Simulation summary

Q: What does DFT-PBEsol give for Al₂Ga₃P₅ (R3m, #160)?
A: The volume is 20.3 Å³/atom.

Q: What does PET-OMat-S (machine-learned potential) give for GaAlN2 (P3m1) (+2% biaxial strain in the (0001) plane)?
A: The volume is 11.5 Å³/atom.

Task: estimate the DFT-PBEsol result for Pd₂GeSi (Pmc2₁, #26).
Answer: volume 15.2 Å³/atom

Q: What does MACE-MPA-0 (machine-learned potential) give for PbSnSTe (P2/m)?
A: The volume is 30.1 Å³/atom.